## full-Heusler Ni2HfSn in Fm-3m, r2SCAN structure
r2SCAN+SOC results
ρ₀λ product (constant mean free path approximation): 13.6 ×10⁻¹⁶ Ω m²

## wet-etch reaction in which HF2⁻(aq) breaks the Si-Si bond of silicon native oxide modeled as a SiH(OSiH3)2-SiH3 cluster, 3 further explicit waters, etchant at 1 mol/L, associative path
ωB97M-V/SMD//B3LYP-D4 results
remark: this method missed its lab check
free energy of the pre-reaction complex with respect to the isolated reactants at 25 °C: 34.3 kJ/mol
Gibbs free energy of the first intermediate (adduct) relative to the separated reactants at 25 °C: 30.1 kJ/mol
relative free energy of the bond-cleaved second intermediate bearing a new group on its center (25 °C, sum of isolated reactants set to zero): 40.2 kJ/mol
TS3 Gibbs energy vs. free reactants (2 H transfers, 25 °C): 50.6 kJ/mol
G(product complex) − G(separated reactants) at 25 °C: -127.5 kJ/mol

## hexagonal Ru in P63/mmc, in tension along [0001], other stresses relaxed
DFT-r2SCAN results
lateral strain ε_lat parallel to [2-1-10] at 1% axial extension: -0.2 %
lateral strain ε_lat parallel to [2-1-10] at 2.5% axial extension: -0.5 %
lateral strain ε_lat parallel to [2-1-10] at 5% axial extension: -1.0 %

## Ta(HBr)(NH)Br4 adsorbed on N-terminated ε-TaN(10-11)
rev-vdW-DF2 results
remark: some starts fell apart, so it may be short-lived
length of the N–H bond in the adsorbed state: 1.05 Å